Calculations on BaIn2SiTe6 in I422 with r2SCAN+rVV10 yield a magnetic moment of 0.0 μB per atom.